| Crystal | Theory | Modulus of rigidity (Hill average) [GPa] | Polycrystalline Young's modulus (Hill) [GPa] | Second-order elastic constant C11 [GPa] | Second-order elastic constant C12 [GPa] | Second-order elastic constant C44 [GPa] | νH |
|---|---|---|---|---|---|---|---|
| purple plague (AuAl2) | PET-OMat-S (machine-learned potential) | 3.28 | 9.72 | 80.36 | 78.44 | 6.99 | 0.479 |